Computed values

1. amorphous SiO2 with 4.1 OH per nm², F atom (bonded to Si of the surface; one of 2 alike) of reacted NF3 (split into FNO (with O from the slab, with no bond to the surface) and 2 × F (on Si)), coverage 0.69 per nm²: HSE06 ΔSCF on r2SCAN+rVV10 geometries (remark: not checked against measurements; one small patch, and a learned potential made the glass; the surface is metastable, as it has a lower form; other products may be lower) F 1s BE shift (reference: F attached to N in NF3 vapor) -2.12 eV
2. am-Al2O3 with a surface F concentration of 7.2 at./nm², F atom (bonded to B) of intact adsorbed BF3, adsorbed at an areal density of 0.90/nm²: r2SCAN ΔSCF on r2SCAN+rVV10 geometries (remark: not checked against measurements; one small patch, and a learned potential made the glass; the surface is metastable, as it has a lower form; a bond of the surface opens) F 1s BE shift (reference: F attached to B in BF3 vapor) -2.10 eV, F 1s initial-state shift vs. B-bound F in BF3(g) -0.84 eV, F 1s core-level shift minus its initial-state part, relative to F bonded to B in gas-phase BF3 -1.26 eV
3. hydroxylated m-HfO2(-111) with terminal and bridging OH coverages of 2.3 and 2.3 nm⁻², F atom (bonded to Cl, and to Hf of the surface) of intact adsorbed ClF3, adsorbed at an areal density of 0.76/nm²: PBEsol ΔSCF on r2SCAN+rVV10 geometries (remark: not checked against measurements; partly dissociated, with a bond stretched by over 18%; at best metastable, as a reacted form is lower; less sure, as electrons probably drifted into a level that the hole pulls down) F 1s core-level shift relative to F bonded to Cl in gas-phase ClF3 (heavy-atom neighbor at 1.71 Å) -1.66 eV